{"formula": "solid Y(C13H28N3)(C5H5)2 (C13H28N3 has SMILES CC(C)N=C([N-]C(C)C)N(C(C)C)C(C)C)", "case": "molecular crystal, space group P21/c, 4 formula units per primitive cell", "xc": "r2SCAN-D4//rev-vdW-DF2", "remark": "the same calculation in rev-vdW-DF2 missed its lab check on differences between like compounds", "static sublimation energy (no vibrations) [kJ/mol]": 123.1, "sublimation enthalpy at 298 K (estimated as the static energy minus 2RT) [kJ/mol]": 118.1, "D4 dispersion part of the static sublimation energy [kJ/mol]": 84.8}
{"formula": "solid Cr(C7H5F3)(C7H5N) (C7H5F3 has SMILES FC(F)(F)c1ccccc1, C7H5N has SMILES N#Cc1ccccc1)", "case": "molecular solid crystallizing in P21/c, primitive cell containing 4 formula units", "xc": "rev-vdW-DF2", "remark": "this method missed its lab check on differences between like compounds; this functional's sublimation energies depend on the pseudopotentials", "static sublimation energy (no vibrations) [kJ/mol]": 113.8, "sublimation enthalpy at 298 K [kJ/mol]": 108.4, "energy to separate the crystal into unrelaxed molecules [kJ/mol]": 118.9, "energy change of a free molecule on relaxing from its shape in the crystal [kJ/mol]": -5.1}